First-principles data

compound & case & method & remark & result \\
\hline
(101)-oriented alpha-cristobalite SiO$_2$ with 4.9 surface NH$_2$ sites per nm² & band of the Si-N stretch of NH bonded to Hf and Si (mixed with the motion of the slab's own bonds; bend of NH bonded to Hf and Si; one mode per cell) at the reacting site after the step N-H* + Hf(NEtMe)4 → N-Hf(NEtMe)3* + HNEtMe, 1.6 nm² supercell & rev-vdW-DF2 & such values missed their lab check in r2SCAN+rVV10; one of several forms of this termination; the product may have lower forms & harmonic wavenumber 912 cm-1 \\
(110)-oriented silicon with hydrogen surface termination outside the reaction site & band of the bend of SiH bonded to three Si (4 modes per cell) at the reacting site before the step PH3(g) → PH2* + H* (at two bonded surface atoms (bare Si and bare Si)), 1.3 nm² supercell & rev-vdW-DF2 & - & harmonic wavenumber (intensity-weighted mean) 603 cm-1 \\
monoclinic hafnium oxide & Si–Y defect pair (Si$_{Hf}$–Y$_{Hf}$), charge -1, C1 symmetry, local vibrational mode: the 2nd highest of 3, mainly a stretch of O-Si & HSE06 at r²SCAN's lattice & its lab check passed, but had no case like this; the structure may be metastable in r2SCAN & harmonic wavenumber 919 cm-1 \\
α-alumina & N–H defect pair (N$_{O}$–H$_{i}$), charge 0, C1 symmetry, local vibrational mode: the 3rd highest of 3, a bend or wag of H across its bond to N & RPBE at r²SCAN's lattice & - & harmonic wavenumber 964 cm-1 \\